First-principles data

Q: What does transition-state theory on r2SCAN+rVV10 (no better than guessing on published processes) give for the initial uptake of MoCl5 with no inhibitor on bare Mo(110) versus β-Si3N4(0001) with 6.0 Si-H and 6.0 NH per nm² (precursor partial pressure 10 Pa) (remark: this method missed its lab check on sticking probabilities; first steps on ideal surfaces, not a film's selectivity; this approach missed its lab check on selectivity; uptake on H-terminated Si3N4 is rough; uptake on Mo(110) may be too high)?
A: The log10 of the uptake rate on Mo(110) over that on H-terminated Si3N4 (400 °C) is 8.8 and the log10 of the uptake rate on Mo(110) over that on H-terminated Si3N4 (550 °C) is 7.9.